Calculated properties

compound	space group	system	method	remark	net spin within the atom's Voronoi cell [electrons]
silicon-I	-	Rh(Si) defect, charge 0, spin 1/2, about C3v symmetry, nucleus: Si with 4 Si at 2.35 to 2.36 Å, 6.06 Å from the atom with the most spin, mean of 3 alike	DD-PBE0 on HSE06 geometries	sensitive to the k-mesh	0.039
4H-silicon carbide	P6_3mc, No. 186	O(i) defect, 4H polytype, charge -1, spin 1/2, about Cs symmetry, nucleus: C with 4 Si at 1.86 to 1.87 Å, 1.86 Å from the atom with the most spin, mean of 2 alike	r²SCAN on HSE06 geometries	this charge is never the stable one; probably depends on the cell's size	0.028